Calculations on a (0001)-oriented surface of GaCrSe₂ (No. 166) with r2SCAN meta-GGA yield a WF of 4.01 eV.

Calculations on ScAlSi (No. 63) with r2SCAN meta-GGA yield a heat of formation of -0.61 eV per atom.